First-principles data

* KMgAsO₄ (Pna2₁): r2SCAN formation energy -2.1 eV per atom
* Na₁₅Ba₁₂MoAs₁₆ (Cm): r²SCAN+rVV10 formation energy -0.9 eV per atom
* Sr₅La₆Nb₄O₂₄ (I4₁/a): HSE06 net magnetic moment 0.0 μB per atom
* Ba₃Lu₂O₆ (Cmce), neutral lutetium vacancy, Lu-rich growth conditions: r2SCAN formation energy 12.1 eV
* BaTbAgS₃ (C2/m): a search for surface states (r²SCAN) (remark: 4f levels left out) computed reach of empty surface states into the gap 0.00 eV, computed reach of filled surface states into the gap 0.00 eV, computed part of the gap that surface states fill 0.00 eV
* β-InSe (P6₃/mmc), nickel on the indium site: the study of a defect (r²SCAN+rVV10, against HSE06's band edges) defect's formation energy in mid-gap, under the growth that favours it 1.30 eV
* Ba₂Ga₂O₅ (Pbca): r2SCAN formation energy -2.5 eV per atom
* MgCd2Se2S (Cmc21): an optimally tuned hybrid (PBE-based, with a spin-orbit correction) computed excess of the least direct gap over the band gap, by the optimally tuned hybrid 0.00 eV